DFT results

Tb₂Rh₄Ga₃ (space group Cmce, #64)
functional: r²SCAN
phonon-limited resistivity at 300 K along the best direction: 32.63 μΩ cm

Pd5TlP (space group P4/mmm)
functional: r²SCAN
bulk modulus: 161 GPa

La6OsO12 (space group R-3), gap: own, wavelength: 248, period: 100, width: 30, height: 150
functional: Meep, on r2SCAN
wire-grid extinction ratio at 248 nm: 4.0 dB
wire-grid transmittance at 248 nm: 86 %

TiMn (space group Pm3̄m, #221), j: 1.2, double counting: fixed, bands: r2scan, kelvin: 600
functional: r2SCAN+DMFT at 600 K with J = 1.2 eV and a fixed double counting
remark: with mostly assumed scattering
paramagnet's electronic thermal conductivity at 600 K by DMFT: 30.2 W/(m K)

MoB (space group I41/amd), (112) surface
functional: GGA-PBEsol
surface energy: 3.0 J/m²

LiMnVO₄(010) surface (space group Cmcm, #63)
functional: r2SCAN+U
ionization potential: 6.9 eV

Zr₅Ge₄(110) surface (space group P4₁2₁2, #92)
functional: r²SCAN
surface energy: 1.6 J/m²

Ta₄CoC₂(0001) surface (space group P6₃/mmc, #194)
functional: r²SCAN
surface energy: 2.4 J/m²